an O vacancy near the interface of amorphous HfO2 on amorphous Al2O3, 4.2 Å into the amorphous Al2O3 from interface 2, at a site bonded to 3 Al | HSE06 (remark: one site in one model; a metastable level; this method missed its lab check; includes rebonding) | vertical level above valence band of amorphous HfO2 (charge +1 to 0): 5.49 eV | relaxation energy after the vertical transition (charge +1 to 0): 2.44 eV | vertical level above valence band of amorphous HfO2 (charge 0 to +1): 1.21 eV | relaxation energy after the vertical transition (charge 0 to +1): 1.84 eV | mass-weighted displacement ΔQ between the charge states (+1/0): 9.4 amu^½ Å